DFT results

* tetragonal rubidium manganese antimonide (RbMnSb) in P4/nmm, #129, point defect Mg_Mn, -1.5% biaxial strain in the (001) plane (indexed on the ordered cell), 1 in 8: PBEsol net magnetic moment of the simulation cell (spin only) 5.002 μB, largest atomic spin magnetic moment 3.815 μB
* ZrPtGe in F-43m, Co substituting for Pt, 1 in 8: PBEsol unit-cell edge length a 6.098 angstrom, mean dopant–neighbour distance over the 8 closest atoms 2.541 angstrom, atomic volume change ΔΩ/Ω_0 -1.711 %